r²SCAN+SOC gives Mo2N5Ti2Zr (No. 12) (remark: doubtful: it includes the strain energy of another functional's geometry) a formation energy per atom of -1.27 eV atom⁻¹.

vdW-DF2 gives AsGaNi2 (No. 31) (remark: doubtful: it includes the strain energy of another functional's geometry) a formation energy per atom of -0.04 eV atom⁻¹.

revPBE+D3(BJ) predicts that LiSbSe2 (P4/nmm) (remark: doubtful: it includes the strain energy of another functional's geometry) has a formation energy per atom of -0.63 eV atom⁻¹.

DFT-r2SCAN predicts that CoIrNi5PdSi8 (No. 6) has a formation energy per atom of -0.50 eV atom⁻¹.

MACE-MPA-0 (machine-learned potential) gives Al8C4O3S (No. 160) (remark: doubtful: it relaxed to a cell whose proportions differ from the given one's by over 8%) a formation energy per atom of -1.01 eV atom⁻¹.

MACE-MPA-0 (machine-learned potential) gives cristobalite-type BO4P a formation energy per atom of -2.48 eV atom⁻¹.

DFT (LDA) gives TiNbGe4 (F222) (remark: doubtful: it includes the strain energy of another functional's geometry) a formation energy per atom of -0.48 eV atom⁻¹.

LAK gives Ga3NP2 (No. 9) (remark: doubtful: it includes the strain energy of another functional's geometry) a formation energy per atom of -0.48 eV atom⁻¹.

PET-MAD-S 1.6 (machine-learned potential) predicts that ordered ZnSe0.6Te0.4 (No. 44) has a formation energy per atom of -0.75 eV atom⁻¹.

DFT-r2SCAN predicts that AsIn3P2 (No. 156) (remark: doubtful: it includes the strain energy of another functional's geometry) has a formation energy per atom of -0.36 eV atom⁻¹.

PET-OMAD-S+D3(BJ) (machine-learned potential) predicts that 3C-CSi (No. 216) has a formation energy per atom of -0.31 eV atom⁻¹. As measured, it has a formation enthalpy of -65.3 kJ/mol (cubic, beta, 298.15 K).

DFT-PBEsol predicts that AsCaSbZn2 (No. 156) has a formation energy per atom of -0.52 eV atom⁻¹.

SevenNet-l3i5 (machine-learned potential) predicts that CdMgO3Zn (No. 164) has a formation energy per atom of -1.64 eV atom⁻¹.

MACE-MPA-0 (machine-learned potential) predicts that BiGa2O6Y (No. 146) has a formation energy per atom of -2.22 eV atom⁻¹.

PET-OMAD-S (machine-learned potential) predicts that InPbTe2 (No. 166) has a formation energy per atom of -0.32 eV atom⁻¹.

PET-OMAD-S (machine-learned potential) predicts that ordered Sn0.25Si0.75 (No. 156) has a formation energy per atom of 0.13 eV atom⁻¹.